Within r²SCAN, silicon carbide [No. 186] (wurtzite phase, under uniaxial tensile stress in the [10-10] direction) is found to have a distance between the Si-C neighbours that the load stretches most (at 12.5% tensile strain) of 2.072 Å, a distance between the Si-C neighbours that the load stretches most (at 15% tensile strain) of 2.132 Å, a distance between the Si-C neighbours that the load stretches most (at 17.5% tensile strain) of 2.210 Å and a distance between the Si-C neighbours that the load stretches most (at 20% tensile strain) of 2.302 Å.